TASK run on NbS2F2 (space group P-1) (remark: doubtful) finished: hole effective mass mh* harmonically averaged over directions = 4.231 m_0
PBEsol run on Sr2Ca4GeO8 (space group I4/mmm) finished: hole effective mass mh* harmonically averaged over directions = 1.067 m_0, isotropic shear modulus μ (Hill approximation) = 64.54 GPa, Hill-averaged Young's modulus = 161.0 GPa, highest Γ-point phonon frequency of the simulation cell = 551.6 1/cm, mixing energy relative to Ca6GeO8 and Sr6GeO8 in the Fm-3m structure = 35.24 meV atom⁻¹, VRH Poisson's ratio = 0.247
r2SCAN+SOC run on ordered Mg0.25Cd0.5Zn0.25S0.25Se0.75 (space group Pm) finished: hole effective mass mh* harmonically averaged over directions = 0.337 m_0
r2SCAN+SOC run on K3AlP2 (space group Ibam) finished: hole effective mass mh* harmonically averaged over directions = 1.103 m_0